In8PtCe2 (space group P4/mmm, no. 123) | DFT-r2SCAN | calculated E_gap: 0.0 eV